Simulation summary

r²SCAN predicts that an O atom (bonded to 1 In, 1 Ga and 1 Zn; 3.03 Å from the defect) at interstitial H (charge -1; as H on metal; nearest metals In at 1.8 Å, Zn at 2.7 Å, Zn at 2.7 Å, Ga at 2.9 Å and Ga at 3.3 Å) in amorphous InGaZnO4 of low density (5.24 g/cm³) (remark: not checked against measurements; a learned potential made the glass; usually not the lowest form at this charge; without the cell's charged background, about 0.2 eV higher per unit of positive charge; with the core hole its sign may differ) has an initial-state O 1s binding-energy shift (relative to its element's mean in the defect-free film) of -0.06 eV and an initial-state O 1s binding-energy shift (relative to the same atom without the defect) of -0.07 eV.